Ge (space group Fd-3m, no. 227), ordered C-for-Ge substitution (1 per 16 Ge sites), neutral Ge15C supercell, space group F-43m, uniaxial tension along [111], all other stress components relaxed; r2SCAN; true stress at 15% tensile strain: 11.6 GPa; true stress at 17.5% tensile strain: 11.6 GPa; true stress at 20% tensile strain: 11.3 GPa
ZrB2 (space group P6/mmm, no. 191), AlB2-type, uniaxial tension along [0001], other stress components relaxed; RPBE; true stress at 1% tensile strain: 3.65 GPa; true stress at 2.5% tensile strain: 8.89 GPa; true stress at 5% tensile strain: 16.9 GPa; true stress at 7.5% tensile strain: 23.9 GPa; true stress at 10% tensile strain: 29.9 GPa; true stress at 12.5% tensile strain: 34.9 GPa